Simulation summary

MnCo2Si (space group P4/mmm), Sb substituting for Si, 1 in 8 by PBEsol+DMFT -> largest lasting magnetic moment of any d shell in the paramagnetic regime 3.349 μB, max. d-shell μ$_{inst}$ 3.537 μB
Zr6MnSi2 (space group P-62m), Bi substituting for Si, 25% Bi by PBEsol+DMFT -> largest lasting magnetic moment of any d shell in the paramagnetic regime 0.594 μB, max. d-shell μ$_{inst}$ 2.087 μB
Mn$_{4}$WTi$_{5}$ (space group P4/mmm, #123) by PBEsol+DMFT -> largest lasting magnetic moment of any d shell in the paramagnetic regime 0.504 μB, max. d-shell μ$_{inst}$ 1.986 μB, mass enhancement factor 1.362
TlMoOI$_{4}$ (space group P1, #1), neutral I monovacancy (VI) (site 2 of 2), 28 atoms per supercell by PBEsol+DMFT (remark: not the ground state) -> largest lasting magnetic moment of any d shell in the paramagnetic regime 1.770 μB, max. d-shell μ$_{inst}$ 2.297 μB
Hf2Co6B (space group Fm-3m) by PBEsol+DMFT -> largest lasting magnetic moment of any d shell in the paramagnetic regime 0.256 μB, max. d-shell μ$_{inst}$ 1.425 μB, mass enhancement factor 1.559
Fe4PtPd (space group F-43m), Au substituting for Fe, 6.25% Au by PBEsol+DMFT -> largest lasting magnetic moment of any d shell in the paramagnetic regime 2.186 μB, max. d-shell μ$_{inst}$ 2.552 μB
Ru$_{5}$W, thin (10-10)-oriented layer, ~8 Å thick ({11-20} of the parent hexagonal lattice) by PBEsol+DMFT -> largest lasting magnetic moment of any d shell in the paramagnetic regime 0.335 μB, max. d-shell μ$_{inst}$ 1.625 μB, mass enhancement factor 1.276
ZnPt$_{2}$RhO$_{6}$ (space group Cmmm, #65), N substitutional on O (NO) (4-fold site), 1 of 18 replaced by PBEsol+DMFT -> largest lasting magnetic moment of any d shell in the paramagnetic regime 0.102 μB, max. d-shell μ$_{inst}$ 1.172 μB
Cu$_{9}$AgAl$_{2}$Ni$_{3}$ (space group Cm, #8) by PBEsol+DMFT -> largest lasting magnetic moment of any d shell in the paramagnetic regime 0.123 μB, max. d-shell μ$_{inst}$ 0.977 μB, mass enhancement factor 1.321
FeCo5Ga4 (space group P4/mmm), (110) surface, 6.0 Å film by PBEsol+DMFT -> largest lasting magnetic moment of any d shell in the paramagnetic regime 2.584 μB, max. d-shell μ$_{inst}$ 2.788 μB
L12 Fe3Ga (space group Pm-3m), Ir substituting for Ga, 1 in 8 by PBEsol+DMFT -> largest lasting magnetic moment of any d shell in the paramagnetic regime 1.827 μB, max. d-shell μ$_{inst}$ 2.352 μB
Co$_{8}$Si (space group I4/mmm, #139), Zn substitutional on Co (ZnCo) (next to 11 Co and 1 Si), 1 of 24 replaced by PBEsol+DMFT -> largest lasting magnetic moment of any d shell in the paramagnetic regime 0.695 μB, max. d-shell μ$_{inst}$ 1.585 μB
NiCo$_{5}$V$_{2}$ (space group I4/mmm, #139) by PBEsol+DMFT -> largest lasting magnetic moment of any d shell in the paramagnetic regime 0.269 μB, max. d-shell μ$_{inst}$ 1.861 μB, mass enhancement factor 1.563
VTa$_{3}$ (space group Fm-3m, #225) by PBEsol+DMFT -> largest lasting magnetic moment of any d shell in the paramagnetic regime 0.536 μB, max. d-shell μ$_{inst}$ 1.950 μB, mass enhancement factor 1.189
Sn$_{4}$AuCo$_{2}$ (space group R-3m, #166) by PBEsol+DMFT -> largest lasting magnetic moment of any d shell in the paramagnetic regime 0.127 μB, max. d-shell μ$_{inst}$ 1.346 μB, mass enhancement factor 1.271
InRu$_{2}$Ta (space group P4/mmm, #123), Ge substitutional on In (GeIn), 1 of 8 replaced by PBEsol+DMFT -> largest lasting magnetic moment of any d shell in the paramagnetic regime 0.120 μB, max. d-shell μ$_{inst}$ 1.475 μB
VNiO$_{4}$ (space group Imma, #74) by PBEsol+DMFT -> largest lasting magnetic moment of any d shell in the paramagnetic regime 0.925 μB, max. d-shell μ$_{inst}$ 1.430 μB
Ir$_{3}$CoMo$_{12}$ (space group Fm-3, #202) by PBEsol+DMFT -> largest lasting magnetic moment of any d shell in the paramagnetic regime 0.609 μB, max. d-shell μ$_{inst}$ 1.769 μB, mass enhancement factor 1.220
SnFeAg$_{2}$S$_{4}$ (space group Pmn2$_{1}$, #31) by PBEsol+DMFT (remark: not the ground state) -> largest lasting magnetic moment of any d shell in the paramagnetic regime 3.760 μB, max. d-shell μ$_{inst}$ 3.825 μB
Zn$_{3}$Ni$_{4}$Fe (space group P4/mmm, #123), Pt substitutional on Ni (PtNi) (next to 4 Ni and 8 Zn), 25% Pt doping by PBEsol+DMFT -> largest lasting magnetic moment of any d shell in the paramagnetic regime 2.430 μB, max. d-shell μ$_{inst}$ 2.676 μB
MoAl$_{2}$Sr$_{3}$O$_{9}$ (space group P-3m1, #164), neutral Mo-on-Al antisite (MoAl), 45 atoms per supercell by PBEsol+DMFT -> largest lasting magnetic moment of any d shell in the paramagnetic regime 0.943 μB, max. d-shell μ$_{inst}$ 1.806 μB
FeAg$_{2}$SiS$_{4}$ (space group Pc, #7) by PBEsol+DMFT -> largest lasting magnetic moment of any d shell in the paramagnetic regime 3.781 μB, max. d-shell μ$_{inst}$ 3.818 μB
RuPt5 (space group P4/mmm), (110) surface, 3.9 Å film by PBEsol+DMFT -> largest lasting magnetic moment of any d shell in the paramagnetic regime 0.352 μB, max. d-shell μ$_{inst}$ 1.671 μB, mass enhancement factor 1.095
AlCo$_{6}$Ta (space group P-6m2, #187), neutral interstitial H ($\mathrm{H_{i}}$), 24 atoms per supercell by PBEsol+DMFT -> largest lasting magnetic moment of any d shell in the paramagnetic regime 0.390 μB, max. d-shell μ$_{inst}$ 1.475 μB